Simulation summary

FeSeS in P21/c; TASK; mean electron effective mass 1.46 electron masses
Mg$_3$S$_2$Te in Cm, no. 8; GGA-PBEsol; mean electron effective mass 0.23 electron masses
Cs$_3$Rb$_2$AuBiSb in R3m, no. 160; DFT-LDA; mean electron effective mass 0.16 electron masses
Cd$_2$Hg$_2$SiGeSe$_8$ in C2, no. 5; GGA-PBEsol; mean electron effective mass 0.10 electron masses
SnGeSi4N8 in Pm; r2SCAN+rVV10; mean electron effective mass 0.42 electron masses
Pb$_2$In$_3$GaO$_8$ in R$\bar{3}$m, no. 166; r²SCAN; mean electron effective mass 0.76 electron masses
NbS$_2$H in R3m, no. 160; r2SCAN+D3(BJ); mean electron effective mass 0.72 electron masses
BaSr$_2$CrF$_8$ in P$\bar{1}$, no. 2; r²SCAN (remark: doubtful); mean electron effective mass 8.40 electron masses
RaSr$_2$Cd$_6$As$_6$ in P$\bar{3}$1m, no. 162; TASK; mean electron effective mass 0.16 electron masses
YBi$_3$Mo$_4$N$_{12}$ in C2, no. 5; r²SCAN; mean electron effective mass 1.22 electron masses
CsMgZn$_3$P$_3$ in Pmm2, no. 25; mBJ; mean electron effective mass 0.31 electron masses
LuScTa2O8 in P2; GGA-PBEsol; mean electron effective mass 1.71 electron masses
SrCaSCl$_2$ in P2/m, no. 10; rVV10; mean electron effective mass 0.70 electron masses
MgCdZn$_4$S$_2$Se$_4$ in P1, no. 1; r²SCAN; mean electron effective mass 0.16 electron masses
In2TeS5 in P1; r²SCAN; mean electron effective mass 1.00 electron masses
Mg2HgZnS4 in I-42m; r²SCAN; mean electron effective mass 0.22 electron masses
CdAt$_2$ in Fdd2, no. 43; r²SCAN; mean electron effective mass 0.22 electron masses
Rb$_2$SrSnTe$_4$ in I$\bar{4}$2m, no. 121; r²SCAN; mean electron effective mass 0.43 electron masses
Li8O2Br3Cl in Amm2; r²SCAN; mean electron effective mass 0.48 electron masses
K$_2$Sb$_2$STe$_3$ in P1, no. 1; GGA-PBEsol; mean electron effective mass 0.35 electron masses
GaAl2As3 in Pmn21; r2SCAN+SOC (remark: doubtful); mean electron effective mass 0.33 electron masses
Cs$_2$NbSeCl$_5$ in I4mm, no. 107; DFT-LDA; mean electron effective mass 2.18 electron masses
In$_2$S$_3$ in Pbam, no. 55, 2D slab, 2-layer-thick film; HSE06+D3(BJ); mean electron effective mass 0.26 electron masses
HfSn$_4$S$_9$Se in Cm, no. 8; r2SCAN+D3(BJ) (remark: doubtful); mean electron effective mass 0.83 electron masses